| compound | symmetry | system | experiment | theory | remark | result |
|---|---|---|---|---|---|---|
| NaSrVF6 | P312, No. 149 | neutral native vanadium interstitial, periodic cell with 27 atoms | - | DFT-r2SCAN | - | cell spin magnetic moment 11 μ_B; largest local spin magnetic moment μ_spin 2.442 μ_B |
| ordered Cs0.5K0.5C | Pnma, No. 62 | (010) facet, 14.6 Å slab | - | DFT-r2SCAN | - | ionisation energy 3.58 eV |
| BaMgIn3 | I4mm, No. 107 | - | - | TASK | - | electronic density of states near the Fermi level (within about 0.4 eV) 0.268 states/eV per atom |
| Nb2Mo3S7Se3 | Cm, No. 8 | - | - | DFT-r2SCAN | - | electronic density of states near the Fermi level (within about 0.4 eV) 0.240 states/eV per atom |
| BaCo6As4 | I4/mmm | Ga substituting for As (4-fold site), 1 in 16 | - | optPBE-vdW | - | electronic density of states near the Fermi level (within about 0.4 eV) 0.808 states/eV per atom |
| Pb6Sn2TeS3Se4 | Cm, No. 8 | - | - | DFT-PBEsol | - | Pb3SnS2Se2–Pb3SnTe2Se2 mixing energy (R-3m endmembers as reference) 9.01 meV atom⁻¹ |
| In4Ga3As2Sb5 | P1, No. 1 | neutral arsenic vacancy (V_As) (next to 4 Ga and 2 In), periodic cell with 28 atoms | - | DFT-PBEsol | - | mean outward NN displacement Δr around the defect 0.309 Å; max. displacement of host atoms 0.396 Å |
| Fr2HgF2Cl2 | I4/mmm, No. 139 | (100) facet, 9.9 Å slab | - | DFT-HSE06 | - | ⟨dNN⟩ 2.578 Å; distance between the top and bottom atomic planes of the slab 7.627 Å; shortest interatomic distance 2.350 Å |
| MgSn3 | I4/mmm, No. 139 | bismuth incorporated on the tin sublattice (Bi_Sn) (site 2 of 2), on 1 of 24 sublattice sites | - | DFT-HSE06 | - | energy of substitution 0.06 eV |
| rock-salt LaS | Fm-3m | - | a = 5.84 Å (rock-salt) | DFT-r2SCAN | - | length of lattice vector a 5.889 Å |
| Ni3In2Se2 | R-3m | S substituting for Se, 1 in 8 | - | DFT-r2SCAN | - | energy of substitution -0.47 eV |
| Ge2HfTiO6 | R3m, No. 160 | (11-20) facet, 11.2 Å slab | - | TM | doubtful: it includes the strain energy of another functional's geometry | surface energy per unit area 1.02 J m-2 |